Simulation summary

At the RPBE on r2SCAN+rVV10 geometries level, a shorted capacitor of polar (Pca21) Hf0.5Zr0.5O2 (001) between W(110) electrodes (8 cation planes thick, ordered alloy, bcc W strained to fit the film, abrupt single-domain model, polarization counted from cubic fluorite, with Ru in place of the metal of the electrode's first plane at its top interface, polarized away from the top interface) (remark: not checked against measurements) shows a modification-induced shift of the top electron barrier height relative to the unmodified interface of 0.37 eV. According to r2SCAN+rVV10, a wurtzite-phase Al0.67Sc0.33N(0001) layer between two platinum (111) contacts held at the same potential (8 cation planes, ordered alloy, rarer cation in zigzag chains, fcc Pt strained to fit, abrupt single-domain slab, top electrode terminated by an Al plane in place of its first Pt plane, P pointing away from the top interface) (remark: not checked against measurements; an electrode reconstructed) has a modification-induced shift of the top electron barrier height relative to the unmodified interface of 0.30 eV. According to TASK on r2SCAN+rVV10 geometries, an orthorhombic (Pca2_1) Hf0.5Zr0.5O2(001) ferroelectric capacitor with Ti-terminated TiN(111) electrodes at zero bias (N = 8 cation planes, ordered alloy, strained rock-salt TiN fitted to the film, atomically sharp single-domain model, polarization referenced to cubic fluorite, Mo replacing the electrode metal in the plane touching the top interface, polarization directed toward the top interface) (remark: not checked against measurements; the reference film became distorted at an interface) has a modification-induced shift of the top electron barrier height relative to the unmodified interface of 1.80 eV.